DFT results

Calculations on gas-phase silyl group transfer between PtCl2(CO)2 and SiH2Cl2 producing Pt(SiHCl2)Cl(CO)2 and HCl with PBE0-D3(BJ)//ωB97X-D3(BJ) (remark: not checked against measurements; a lower saddle may exist) yield a transition-state enthalpy at 298 K (relative to the separated reactants, singlet path, step 1 of 2) of 108.5 kJ/mol.
With r²SCAN, we obtain for tetragonal (P42/nmc) ZrO2 with Ba on 6.25% of the cation sites and W on 6.25% of the cation sites (stress-free, one quasi-random Zr28Ba2W2O64 cell) (remark: the same calculation in r2SCAN+rVV10 missed its lab check; the tetragonal cell is distorted, and is tetragonal only on average) a mean static permittivity (at fixed strain) of 41.0, a lowest principal static permittivity (at fixed strain) of 23.9, a middle principal static permittivity (at fixed strain) of 45.4 and a highest principal static permittivity (at fixed strain) of 53.8.
Calculations on iron in an interstitial position (Fe(i)) in β-Si3N4 (charge -2, spin 1, about Cs symmetry, nucleus: N with 3 Si at 1.75 to 1.79 Å, 2.45 Å from the atom with the most spin) with HSE yield an isotropic ¹⁴N hyperfine coupling a of 2.05 MHz, an axial ¹⁴N hyperfine coupling b (A∥ = a + 2b) of 0.58 MHz, a quadrupole coupling eQVzz/h of ¹⁴N of -1.66 MHz, a field-gradient asymmetry η of 0.06, a net spin on the atom (in its Voronoi cell) of 0.006 electrons and a net s spin on the atom (in its PAW sphere) of 0.001 electrons.
With ωB97M-V without VV10//ωB97X-D3(BJ), we obtain for gaseous InCl2(StBu) (name: (tert-butanethiolato)dichloroindium) (remark: not checked against measurements) a mean static electronic polarizability of 20.3 Å³.